First-principles data

crystal; space group; case; method; remark; substitution energy [eV]
AlB2-type TiB2; P6/mmm, #191; strontium substitutional on titanium, 1 in 8; r2SCAN+rVV10; -; 7.1
Ga2In3As4Sb; R3m, #160; mercury substitutional on gallium (site 2 of 2), 1 in 8; SCAN+rVV10; doubtful: it includes the strain energy of another functional's geometry; 0.9